Calculations on the reaction Ru(EtCp)2 → C14H17Ru* + H* (by C-H scission; Ru(EtCp)2 = bis(ethylcyclopentadienyl)ruthenium) at a full inhibitor layer of diethyl sulfide (bound by Et2S → C2H5S* + C2H5*; 2.5 per nm²) on bare Ru(0001) slab (1.57 nm² supercell) with r2SCAN+rVV10 (remark: an unconfirmed saddle; the inhibitors move aside, over an unknown barrier) yield a d(C–H) of the reacting pair at the TS of 1.59 Å, a d(H–Ru) of the reacting pair at the TS of 1.72 Å and a d(C–Ru) of the reacting pair at the TS of 2.15 Å.
With r2SCAN+rVV10, we obtain for the reaction Hf(NMe2)4 → C8H23HfN4* + H* (by C-H scission; Hf(NMe2)4 = tetrakis(dimethylamido)hafnium) at a full inhibitor layer of 2,2,6,6-tetramethyl-3,5-heptanedione (enol) (bound by Hthd → C11H19O2* + ½ H2; 1.3 per nm²), less one molecule per cell, on bare W(110) slab (1.48 nm² supercell) a d(C–H) of the reacting pair at the TS of 1.49 Å, a d(H–W) of the reacting pair at the TS of 1.82 Å and a d(C–W) of the reacting pair at the TS of 2.42 Å.